First-principles data

NaNiO2 in Pmmn by PBEsol+DMFT -> theoretical VBM–CBM gap 0.28 eV
Ag₅In₂Sn₂(010) surface in P1̄, 15.2 Å film by HISS -> WF 4.13 eV
Cu₂HgSnSe₂Te₂ in Fmm2 by BEEF-vdW -> electronic DOS in a window of about ±0.4 eV centered on the Fermi energy 0.167 states/eV per atom
ordered Ga₀.₂Al₀.₈P₀.₂As₀.₈(100) surface in Imm2, 8.0 Å film by GGA-PBEsol -> IP 5.39 eV
Hg₄Zn₂Se₃Te₃ in Pm, Au_Hg (site 4 of 4), 1 in 8 by HSE (remark: doubtful) -> total spin magnetic moment of the cell 0.000 μ_B, largest atomic spin magnetic moment 0.000 μ_B
ordered Cd₀.₅Zn₀.₅Se₀.₅Te₀.₅ in P1 by HSE -> theoretical maximum bandgap in the neighbourhood of the Fermi energy 1.446 eV, theoretical occupied-unoccupied gap 1.446 eV
AgIn4 in I4/m, (110) surface, 14.6 Å film by GGA-PBEsol (remark: doubtful: the cells may differ in a second way, such as a distortion that only some of them made, so their differences needn't come from the stated change) -> E_surf 0.54 J m⁻²
MnAsS₄, As_S× (next to 1 As and 2 Mn) in a sheet, 36-atom cell, from the pure elements by HSE (remark: doubtful: it includes the strain energy of another functional's geometry) -> defect formation energy 0.92 eV
ordered Cd₀.₂Zn₀.₈Te in Cm by sX-LDA -> theoretical VBM–CBM gap 1.71 eV
Mg₆Sc₆Zr₂Ti in Fmmm by GGA-PBEsol -> theoretical VBM–CBM gap 0.00 eV
ThPbI5Br in Cc by r²SCAN -> theoretical maximum bandgap in the neighbourhood of the Fermi energy 2.829 eV, theoretical occupied-unoccupied gap 2.829 eV
Rh2Pt4In5Sn3 in Pm by HSE -> electronic DOS in a window of about ±0.4 eV centered on the Fermi energy 0.353 states/eV per atom, RhPt₂Sn₄–RhPt₂In₄ mixing energy (R3̄m endmembers as reference) -0.052 meV atom⁻¹
LaCuO3 in R-3c, Al substituting for Cu, 1 in 8 by PET-MAD-S 1.6 (machine-learned potential) -> ΔE_sub -6.01 eV
VRhAs in Pnma by GGA-PBEsol -> net spin moment 0.31 μ_B/atom
Sb₈Te₃ in C2/m, V_Sb× (site 2 of 4), 33-atom cell by HSE06+D3(BJ) -> electronic DOS in a window of about ±0.4 eV centered on the Fermi energy 0.240 states/eV per atom
CaPS₃, two-dimensional crystal by HISS -> theoretical maximum bandgap in the neighbourhood of the Fermi energy 4.486 eV, theoretical occupied-unoccupied gap 4.486 eV
ZrCu₂Si₂(100) surface in I4/mmm, 11.2 Å film by r²SCAN+SOC -> WF 4.70 eV
KSnFBr₂ in P2₁/m by rVV10 -> lowest ω_opt(Γ) (< 0 if imaginary) 37.01 1/cm
TaWReS6 in Cm, sheet, 1 layer by HSE06+D3(BJ) -> theoretical VBM–CBM gap 1.87 eV
BaZn₂Al₅ in Immm by GGA-PBEsol -> electronic DOS in a window of about ±0.2 eV centered on the Fermi energy 0.290 states/eV per atom, modulus of rigidity (Hill average) 41.53 GPa, VRH-averaged elastic modulus E 102.1 GPa, Poisson's ratio νH in the Hill approximation 0.229, polycrystalline longitudinal sound velocity 5.260 km s⁻¹, polycrystalline shear wave velocity 3.117 km s⁻¹
platinum(311) surface in Fm3̄m, 4.7 Å film by HSE -> theoretical VBM–CBM gap 0.00 eV [measured: bulk Pt (Fm-3m): band gap = 0 eV (a metal, no gap)]
K2LiAlP2 in Ibam by GGA-PBEsol -> conduction-band effective mass 0.53 m_0
ordered Sn₀.₃₇₅Ge₀.₂₅Si₀.₃₇₅ in Pmm2 by AM05 -> theoretical occupied-unoccupied gap 0.000 eV
RbSbO₂(001) surface in C2/c, 4.7 Å film by GGA-PBEsol -> IP 4.44 eV
MgV₂Cl₆ in C2/m by r²SCAN (remark: not the ground state) -> largest atomic spin magnetic moment 2.621 μ_B
FeCo₄(0001) surface in R3̄m, 8.0 Å film by optB88-vdW -> electronic DOS in a window of about ±0.2 eV centered on the Fermi energy 1.129 states/eV per atom, spin polarization around the Fermi energy -72.16 %, largest atomic spin magnetic moment 2.619 μ_B
Zr₂NbCN₂(001) surface in I4/mmm, 13.7 Å film by r²SCAN -> E_surf 1.17 J m⁻²
RuIr(101̄0) surface in P3̄m1, 9.4 Å film by r²SCAN -> average nearest-neighbor distance 2.618 Å, distance between the top and bottom atomic planes of the slab 7.629 Å, shortest nearest-neighbor distance 2.585 Å
PtNiF₂(112̄0) surface in R3̄m, 4.2 Å film by HSE -> theoretical VBM–CBM gap 0.00 eV
Zr₅Ru₄Cu(101) surface in P4/mmm, 12.6 Å film by HSE -> WF 3.59 eV
CaAg₂C₂O₆ in R3̄, Pb_Ag, 1 in 8 by mBJ -> total spin magnetic moment of the cell 1 μ_B, largest atomic spin magnetic moment 0.148 μ_B
YIrZn in P31m, Y_Ir× (next to 3 Y and 6 Zn), 27-atom cell, from the pure elements by TM (remark: doubtful: it includes the strain energy of another functional's geometry) -> defect formation energy 2.73 eV